Relaxed structures from a DFT study of the reaction CH3CH2I* → CH3CHI* + H* on Mo(110) precovered with 5.3 Br per nm²

They can include metastable forms and reference structures, such as a clean host or a free molecule. Learned potentials proposed many of the starting structures, and made any amorphous part.

A slab (Br6Mo64), relaxed in rev-vdW-DF2 with the first 32 atoms held:
70
Lattice="10.9074 0 0 -3.6358 10.2836 0 0 0 25" pbc="T T F"
Mo 0 0 6
Mo 2.727 0 6
Mo 5.454 0 6
Mo 8.181 0 6
Mo -0.909 2.571 6
Mo 1.818 2.571 6
Mo 4.545 2.571 6
Mo 7.272 2.571 6
Mo -1.818 5.142 6
Mo 0.909 5.142 6
Mo 3.636 5.142 6
Mo 6.363 5.142 6
Mo -2.727 7.713 6
Mo 0 7.713 6
Mo 2.727 7.713 6
Mo 5.454 7.713 6
Mo 0.909 1.285 8.226
Mo 3.636 1.285 8.226
Mo 6.363 1.285 8.226
Mo 9.089 1.285 8.226
Mo 0 3.856 8.226
Mo 2.727 3.856 8.226
Mo 5.454 3.856 8.226
Mo 8.181 3.856 8.226
Mo -0.909 6.427 8.226
Mo 1.818 6.427 8.226
Mo 4.545 6.427 8.226
Mo 7.272 6.427 8.226
Mo -1.818 8.998 8.226
Mo 0.909 8.998 8.226
Mo 3.636 8.998 8.226
Mo 6.363 8.998 8.226
Mo 8.167 0.011 10.415
Mo -0.895 10.273 10.414
Mo 0 0 10.484
Mo 5.454 0 10.466
Mo 1.811 2.576 10.485
Mo 4.532 2.573 10.464
Mo 7.258 2.57 10.47
Mo 9.999 2.562 10.452
Mo -1.818 5.142 10.479
Mo 0.894 5.15 10.454
Mo 3.636 5.142 10.485
Mo 6.378 5.134 10.454
Mo -2.727 7.722 10.452
Mo 0.014 7.714 10.47
Mo 2.739 7.711 10.464
Mo 5.46 7.708 10.485
Mo 1.002 1.236 12.561
Mo 6.432 1.216 12.576
Mo 8.202 3.821 12.566
Mo 2.682 3.906 12.592
Mo 4.59 6.378 12.592
Mo -0.93 6.463 12.566
Mo 6.269 9.048 12.561
Mo 0.84 9.069 12.576
Mo 3.672 1.288 12.661
Mo 9.066 1.318 12.661
Mo -0.001 3.847 12.731
Mo 5.436 3.853 12.732
Mo 1.836 6.431 12.731
Mo 7.273 6.437 12.731
Mo -1.794 8.966 12.661
Mo 3.599 8.997 12.661
Br -0.29 1.96 14.746
Br 7.562 8.325 14.746
Br 3.789 2.927 14.771
Br 7.094 4.632 14.777
Br 0.178 5.651 14.777
Br 3.483 7.357 14.771
